DFT results

PdNiSi (P-62m, no. 189), (10-10) slab, 5.3 Å slab by DFT (r2SCAN) (remark: doubtful: it includes the strain energy of another functional's geometry) → surface energy σ 1.9 J m⁻²
LuTaO4 (P2/c, no. 13), (001) slab, 10.5 Å slab by PET-MAD-S 1.6 (machine-learned potential) → surface energy σ 1.6 J m⁻²
vacancy-ordered double perovskite Cs2PbCl6, (110) slab, 11.5 Å slab by DFT-PBE → surface energy σ 0.1 J m⁻²
AgTaO3 (R-3c, no. 167), (11-20) slab, 5.5 Å slab by MACE-MPA-0 (machine-learned potential) → surface energy σ 0.4 J m⁻²
Pb3Sn2S5 (C2/m), (010) surface, 8.4 Å film by PET-OMat-S (machine-learned potential) → surface energy σ 0.2 J m⁻²
cadmoselite (CdSe), (10-10) slab, 3.8 Å slab by PBE+D3(BJ) (remark: doubtful: it includes the strain energy of another functional's geometry) → surface energy σ 0.4 J m⁻²
hexagonal close-packed Rh, (10-11) slab, 6.2 Å slab by DFT-PBEsol → surface energy σ 2.5 J m⁻²
RhNiAl2 (P4/mmm, no. 123), (110) slab, 4.2 Å slab by revPBE (remark: doubtful: it includes the strain energy of another functional's geometry) → surface energy σ 1.7 J m⁻²
AgAsO2 (C2, no. 5), (001) slab, 6.3 Å slab by AM05 → surface energy σ 0.3 J m⁻²
wurtzite GaAs (P63mc), (10-10) surface, 6.9 Å film by PET-OMAD-S (machine-learned potential) → surface energy σ 0.6 J m⁻²; vs observed: GaAs (zinc-blende, F-43m): surface energy = 0.86 J/m² ((110) face)
Cu4OSe (P-43m, no. 215), (110) slab, 13.2 Å slab by r²SCAN+rVV10 → surface energy σ 0.4 J m⁻²
LiSbSe2 (Cm, no. 8), (010) slab, 11.4 Å slab by DFT-PBEsol (remark: doubtful: it includes the strain energy of another functional's geometry) → surface energy σ 0.2 J m⁻²
BaHfSbBi (R3m), (11-20) surface, 8.8 Å film by optB88-vdW (remark: doubtful: it includes the strain energy of another functional's geometry) → surface energy σ 0.7 J m⁻²
CSi3 (R3m), (11-20) surface, 8.3 Å film by Tersoff (force field) → surface energy σ 1.1 J m⁻²
HfOTe (P3m1), (11-20) surface, 8.8 Å film by optB88-vdW (remark: doubtful: it includes the strain energy of another functional's geometry) → surface energy σ 0.4 J m⁻²
Ta2O5 (Cmmm, no. 65), (110) slab, 7.4 Å slab by SevenNet-0+D3(BJ) (machine-learned potential) → surface energy σ 0.8 J m⁻²